Simulation summary

According to r2SCAN meta-GGA, Zn on Ga's site next to a vacancy of O in InGaZnO4 (space group P2/m) (with its cations ordered, on the O site with 2 Ga + 2 Zn neighbours at a mean 1.99 Å, net spin 1 μB at charge 0 and 0 μB at charge -1) (remark: one charge is never the lowest (negative U); one charge would lose its carrier to a band; from an extrapolated curve; such values missed their lab check) has a reorganisation energy λ for q = -1, starting at the q = 0 equilibrium geometry of 0.81 eV and an electron–phonon coupling strength (Huang–Rhys factor) in charge state -1, from the geometry of charge state 0 of 33.

At the r2SCAN meta-GGA level, an Ir substitutional on Si (Ir_Si) in α-quartz SiO2 (M_tot = 1 μ_B at q = -2, M_tot = 2 μ_B at q = -3, metastable state at q = -2) (remark: the spin is unsure; a lower electronic state was found; an unsure charge correction; such values missed their lab check) shows a reorganisation energy λ for q = -2, starting at the q = -3 equilibrium geometry of 1.22 eV, an electron–phonon coupling strength (Huang–Rhys factor) in charge state -2, from the geometry of charge state -3 of 48, an effective phonon energy at charge -2, -2/-3 configuration coordinate of 20 meV, a reorganisation energy λ for q = -3, starting at the q = -2 equilibrium geometry of 1.52 eV, an electron–phonon coupling strength (Huang–Rhys factor) in charge state -3, from the geometry of charge state -2 of 50 and an effective phonon energy at charge -3, -2/-3 configuration coordinate of 25 meV.

According to r2SCAN meta-GGA, a vacancy of O in HfO2 (space group Pca21) (on the O site with 4 Hf neighbours at a mean 2.18 Å, net spin 1 μB at charge +1 and 0 μB at charge 0, in a metastable form at charge +1) (remark: such values missed their lab check) has a reorganisation energy λ for q = +1, starting at the q = 0 equilibrium geometry of 0.97 eV, an electron–phonon coupling strength (Huang–Rhys factor) in charge state +1, from the geometry of charge state 0 of 32, an effective phonon energy at charge +1, +1/0 configuration coordinate of 24 meV, a reorganisation energy λ for q = 0, starting at the q = +1 equilibrium geometry of 0.94 eV, an electron–phonon coupling strength (Huang–Rhys factor) in charge state 0, from the geometry of charge state +1 of 30 and an effective phonon energy at charge 0, +1/0 configuration coordinate of 24 meV.

According to HISS, a substitutional Be atom (Be_Si) in diamond cubic Si (space group No. 227) (total magnetization (μB): 0 for q = 0, 1 for q = -1) (remark: the spin is unsure; a lower electronic state was found; such values missed their lab check) has a reorganisation energy λ for q = 0, starting at the q = -1 equilibrium geometry of 0.12 eV, an electron–phonon coupling strength (Huang–Rhys factor) in charge state 0, from the geometry of charge state -1 of 5.6, an effective phonon energy at charge 0, 0/-1 configuration coordinate of 22 meV, a reorganisation energy λ for q = -1, starting at the q = 0 equilibrium geometry of 0.25 eV, an electron–phonon coupling strength (Huang–Rhys factor) in charge state -1, from the geometry of charge state 0 of 6.3 and an effective phonon energy at charge -1, 0/-1 configuration coordinate of 39 meV.